Crystal & Space group & Case & experimental value & Method & Remark & Result \\
\hline
ordered Cd$_{0.2}$Zn$_{0.8}$S & No. 156 & holes & - & HSE06 + spin-orbit coupling & - & S (300 K, doping 1e+18 cm⁻³) 487 μV K⁻¹; S (300 K, doping 1e+19 cm⁻³) 295 μV K⁻¹; S (300 K, doping 1e+20 cm⁻³) 130 μV K⁻¹; S (300 K, doping 1e+21 cm⁻³) 31 μV K⁻¹ \\
ordered Al$_{2}$CSe$_{0.5}$S$_{0.5}$ & No. 82 & 600 K & - & r²SCAN & - & lattice thermal conductivity along the a axis 15 W/(m·K); κ$_{lat}$ (b axis) 15 W/(m·K); κ$_{ph}$ ∥ c 16 W/(m·K) \\
Au$_{2}$O$_{4}$Pd & No. 130 & 300 K & - & r²SCAN & metallic, and in good metals electrons carry most of the heat; the lattice part leaves out scattering by electrons, so may be too high & a-axis lattice thermal conductivity of a single 100 nm grain 6.8 W/(m·K); intragranular κ$_{lat}$ along the b axis (grain size 100 nm) 6.8 W/(m·K); c-axis lattice thermal conductivity of a single 100 nm grain 15 W/(m·K) \\
cesium trifluoromethoxide (CsCOF$_{3}$) & No. 14 & - & - & HSE & - & high-frequency dielectric constant 1.95; refr. index 1.40; double refraction 0.016; reflectivity below the band gap 0.027; electronic dipole polarizability 6.26 Å³ per formula unit \\
LaO$_{2}$SeY & No. 11 & - & - & r²SCAN & - & vibrational free energy at 50 K 45 meV atom⁻¹; vibrational free energy at 100 K 42 meV atom⁻¹; vibrational free energy at 200 K 27 meV atom⁻¹; vibrational free energy at 298 K 3 meV atom⁻¹; vibrational free energy at 600 K -112 meV atom⁻¹; vibrational free energy at 1000 K -321 meV atom⁻¹ \\
HoInPt$_{2}$ & No. 194 & - & - & r²SCAN & - & one-dimensional r.m.s. amplitude of vibration of holmium atoms at 0 K 0.033 Å; one-dimensional r.m.s. amplitude of vibration of platinum atoms at 0 K 0.033 Å; one-dimensional r.m.s. amplitude of vibration of indium atoms at 0 K 0.037 Å \\
C$_{3}$H$_{4}$CuN$_{3}$S & No. 14 & - & - & r2SCAN+rVV10 & - & mean on-site force constant Φ$_{ii}$ of Cu 75 N/m; mean on-site force constant Φ$_{ii}$ of C 804 N/m; mean on-site force constant Φ$_{ii}$ of N 653 N/m; mean on-site force constant Φ$_{ii}$ of H 231 N/m; mean on-site force constant Φ$_{ii}$ of S 217 N/m \\
P$_{3}$Sr & No. 12 & - & - & r²SCAN & - & highest infrared-active longitudinal optical mode frequency 442 1/cm \\
Ba$_{3}$O$_{9}$Re$_{2}$Sr & No. 176 & - & - & r²SCAN & - & one-dimensional r.m.s. amplitude of vibration of barium atoms at 0 K 0.039 Å; one-dimensional r.m.s. amplitude of vibration of strontium atoms at 0 K 0.036 Å; one-dimensional r.m.s. amplitude of vibration of rhenium atoms at 0 K 0.027 Å; one-dimensional r.m.s. amplitude of vibration of oxygen atoms at 0 K 0.064 Å \\
ZnTa2O6 & Pbcn & - & - & r²SCAN & - & mean on-site force constant Φ$_{ii}$ of Zn 128 N/m; mean on-site force constant Φ$_{ii}$ of Ta 478 N/m; mean on-site force constant Φ$_{ii}$ of O 233 N/m \\
BiInMnO$_{6}$ & No. 163 & - & - & r2SCAN+U & - & √⟨u_c²⟩ of Bi at 298 K 0.075 Å; rms displacement of Bi perpendicular to c at 298 K 0.055 Å; √⟨u_c²⟩ of Mn at 298 K 0.065 Å; rms displacement of Mn perpendicular to c at 298 K 0.055 Å; √⟨u_c²⟩ of In at 298 K 0.063 Å; rms displacement of In perpendicular to c at 298 K 0.066 Å \\
forsterite (magnesium orthosilicate) & No. 62 & - & linear thermal expansion coefficient = 9.8 10⁻⁶/K (forsterite, ceramic), Grüneisen parameter = 1.16 (thermodynamic gamma) & r²SCAN & - & average linear thermal expansivity at T = 300 K 9.3 ppm/K; mean CLTE, 300 K to 1000 K 11.3 ppm/K; mean linear CTE at 300 K (full QHA) 9.6 ppm/K; mean Gruneisen coefficient γ(300 K) 1.30; thermal pressure coefficient at 300 K 3.5 MPa/K; ZPE-induced relative change in equilibrium volume 1.03 % of volume \\